DFT results

trigonal SiSSe (space group P3m1, no. 156); TPSS (remark: doubtful: it includes the strain energy of another functional's geometry); ΔH_f: -0.4 eV/atom
rhombohedral Sb2S3 (space group R-3m, no. 166), -1.5% biaxial strain in the (0001) plane; PBE+D3(BJ); computed E_g^dir: 0.275 eV; vs expt.: unstrained Sb2S3 (Pnma): smallest direct gap = 1.72 eV (single crystal, direct, optical absorption)